First-principles data

Pd3AgSe6 [R3], Br substituting for Se (site 1 of 2), 1 in 24 by PET-OMAD-S (machine-learned potential) → substitution energy -0.2 eV
Y3AuZn2Ga3 [P-62m, hexagonal] by r2SCAN → formation enthalpy -0.7 eV atom⁻¹
WSb2S [C2/m, monoclinic], (010) slab, 4.8 Å thick film by HSE06 → calculated direct band gap 1.004 eV
La3P2 [R-3m, rhombohedral], (11-20) slab, 6.2 Å thick film by WC → workfunction 2.3 eV
KIBr6 [C2/m, monoclinic] by MS-PBEl → calculated maximum bandgap in the neighbourhood of the Fermi energy 1.228 eV, calculated highest occupied to lowest unoccupied eigenvalue gap 1.228 eV
Rh4Zn3Sb [I4/mmm], (100) surface, 10.8 Å film by r2SCAN → workfunction 4.7 eV
scheelite-type CaMoO4 [I41/a], Cr substituting for Ca, 1 in 4 by TM (remark: doubtful: it includes the strain energy of another functional's geometry) → substitution energy 5.4 eV
wurtz-kesterite Ag2ZnSiS4, oxygen incorporated on the sulfur sublattice (site 2 of 4), 1 out of 16 by HSE06 → a-axis length 6.360 Å, b-axis lattice constant 6.538 Å, c-axis length 10.12 Å, avg. dopant–NN distance (4 neighbors) 2.322 Å, change in cell volume per atom -1.318 %
MnAlSi [Pnma, orthorhombic], (010) slab, 7.6 Å thick film by LDA (remark: doubtful) → magnetization M 0.4 μB per atom
BiFeO3 [R-3, rhombohedral], antimony incorporated on the bismuth sublattice, 1 out of 8 by HLE17 → net spin magnetisation per cell 0.000 μ_B, largest atomic spin magnetic moment 1.182 μ_B
TaMn2Si [Fm-3m, cubic] by r2SCAN → density of states N(E) averaged over approximately EF ± 0.4 eV 0.624 states/eV per atom, electron spin polarization in an energy window around EF -88.54 %, largest atomic spin magnetic moment 0.656 μ_B
TaCoTe5 [Cmcm, orthorhombic], 2D form, thickness 1 layer by rVV10 → calculated band gap Eg 0.0 eV
β-Ti3Au [Pm-3n, cubic], silicon incorporated on the gold sublattice, 1 out of 8 by HSE06 → substitution energy -0.6 eV
MnPd4Cu3Ni [Fmm2, orthorhombic] by HSE06 → density of states N(E) averaged over approximately EF ± 0.4 eV 0.247 states/eV per atom, electron spin polarization in an energy window around EF -11.55 %, largest atomic spin magnetic moment 4.227 μ_B
In2HfO5 [Cmcm, orthorhombic] by HSE06 → calculated direct band gap 4.200 eV
TiSn4S5Se5, neutral antisite sulfur on the selenium sublattice (site 5 of 5) in a sheet, supercell size: 30 atoms, reference: pure elements by LDA (remark: doubtful: it includes the strain energy of another functional's geometry) → defect formation enthalpy ΔHf -0.3 eV
Ge5Si2C [Pm, monoclinic] by PBEsol → density of states N(E) averaged over approximately EF ± 0.4 eV 0.129 states/eV per atom
WTi2SiC4 [P3m1, trigonal] by optB86b-vdW → density of states N(E) averaged over approximately EF ± 0.4 eV 0.358 states/eV per atom
Ta2Sn3Se10 [P-1, triclinic], indium incorporated on the tin sublattice (site 1 of 2), 1 out of 6 by PET-OMat-S (machine-learned potential) (remark: doubtful: it includes the strain energy of another functional's geometry) → substitution energy 0.0 eV
Mg5PdCu4 [P4/mmm, tetragonal], (110) slab, 8.8 Å thick film by SOGGA → calculated band gap Eg 0.0 eV
CdVO3 [Pnma], (100) surface, 7.1 Å film by PBEsol → largest atomic spin magnetic moment 0.731 μ_B
HfSnS4 [P3m1, trigonal], neutral antisite hafnium on the tin sublattice (site 1 of 2), supercell size: 48 atoms, reference: pure elements by HSE06+D3(BJ) (remark: doubtful: it includes the strain energy of another functional's geometry) → defect formation enthalpy ΔHf -3.2 eV
RbTlLiMnH6 [P3m1, trigonal] by r2SCAN → density ρ 4.304 g/cm3, mean NN distance 1.920 Å, a-axis length 5.704 Å, c-axis length 4.900 Å, mean separation ⟨d⟩ between thallium and its 9 closest neighbors 2.817 Å, mean separation ⟨d⟩ between rubidium and its 9 closest neighbors 2.973 Å
PdSe [P4_2/m, tetragonal], germanium incorporated on the selenium sublattice, 1 out of 16 by r2SCAN → density of states N(E) averaged over approximately EF ± 0.4 eV 0.290 states/eV per atom